Calculations on AuCuF6(11-20) (R-3, #148) (10.6 Å film) with N12 (remark: doubtful: it includes the strain energy of another functional's geometry) yield a surface energy per unit area of 0.50 J/m2.
With SOGGA, we obtain for Nb8Au(100) (I4/mmm, #139) (9.7 Å film) (remark: doubtful: it includes the strain energy of another functional's geometry) a surface energy per unit area of 3.20 J/m2.